an extra Ge atom in organosilicate glass (SiCOH) with one methyl group to each Si (charge 0, mean over cells) was studied in r²SCAN (remark: the glass is a bond-switching model), where its Bader charge of germanium (Ge) at the beginning of the diffusion hop equals 1.25 e, its net magnetic moment (spin) before the hop equals 0.0 μ_B, its shortest interatomic distance to Ge in the initial state of migration equals 1.55 angstrom and its network deformation energy of the glass in the initial configuration of the diffusion hop equals 8.21 eV.
Within PBEsol ΔSCF on r²SCAN+rVV10 geometries, a C atom (in C5H7O2; bonded to H and 2 C) of reacted acetylacetone (enol) (split into C5H7O2 (on Zr) and H (on O)) on bare monoclinic ZrO2(001) (coverage 0.93 per nm²) (remark: not checked against measurements; the surface is metastable, as it has a lower form; other products may be lower) is found to have a ΔBE(C 1s) vs. C bonded to H and 2 C in Hacac(g) of 0.12 eV.
Gallium at the germanium position neighboring gallium at the germanium position in rutile GeO2 [#136] (charge 0, spin 1, about Cs symmetry, nucleus: Ge with 6 O at 1.82 to 1.93 Å, 1.93 Å from the atom with the most spin) was studied in PBEsol on HSE06 geometries (remark: not a gapped ground state in this method), where its germanium-73 quadrupole coupling constant (QCC) equals 17.4 MHz and its net spin within the atom's Voronoi cell equals -0.007 electrons.
Within optB88-vdW//rev-vdW-DF2, the surface reaction cyclo[CH(SiCl3)CHCHCHCH](ads) → cyclo[CH(SiCl2)CHCHCHCH](ads) + Cl(ads) on Ti5Si3(0001) with mixed Si/Ti termination (remark: not checked against measurements; the program warned about an electronic state) is found to have a ΔE_r (each adsorbed species calculated separately) of -2.68 eV.
the aqueous cleavage of the Si-Si bond of Si(OSiH3)2(SiH3)-SiH3 (a cluster model of silicon under its native oxide) by F⁻ (3 further explicit waters, etchant at 1 mol/L, associative path) was studied in r²SCAN-D4/SMD//B3LYP-D4 (remark: this method missed its lab check), where its ΔG‡ for Si-O bond formation via TS3 measured from the separated reactants at 25 °C equals 57.8 kJ/mol and its free energy of the third intermediate, with the bond cleaved and a new group attached to the centre, with respect to the isolated reactants at 25 °C equals 51.0 kJ/mol.
Within PBEsol ΔSCF on r²SCAN+rVV10 geometries, a B atom (in BCl2; bonded to 2 Cl, and to O of the surface) of reacted BCl3 (split into BCl2 (on O) and CH3Cl (with CH3 from the slab, with no bond to the surface)) on α-cristobalite SiO2(101) with 4.9 OCH3 per nm² (coverage 0.61 per nm²) (remark: its lab check passed, but had no case like this; other products may be lower) is found to have a B 1s binding energy (referenced to the vacuum level of the adsorbate-free surface, calibrated to one measured line) of 198.06 eV.
The nearest metal to an H on metal at an O vacancy holding one H (charge -1; with two electrons trapped on metals) in low-density non-crystalline InGaZnO4 (mass density 5.53 g/cm³) was studied in HSE06 ΔSCF on r²SCAN geometries (remark: not checked against measurements; a learned potential made the glass; most sites may ionize in a larger cell; some sites include a lasting rearrangement of the glass; most sites are probably less stable than at charge +1), where its 1σ of the Zn 2p CLS (N = 8 sites with Zn as that atom) equals 0.25 eV.
A Br atom (bonded to Br, and to Hf of the surface) of intact adsorbed Br2 on hydroxyl-covered monoclinic HfO2(-111) with OH densities of 2.3 nm⁻² (terminal) and 2.3 nm⁻² (bridging) (coverage 0.76 per nm²) was studied in r²SCAN ΔSCF on r²SCAN+rVV10 geometries (remark: not checked against measurements), where its initial-state contribution to the Br 3d5/2 core-level shift relative to Br bonded to Br in gas-phase Br2 equals -0.16 eV.